Simulation summary

* In2GaF5 (I4mm, #107): DFT-HSE06 computed VBM–CBM gap 3.35 eV
* NbVAu2 (P4/mmm), -0.75% biaxial strain in the (110) plane: DFT-HSE06 computed VBM–CBM gap 0.00 eV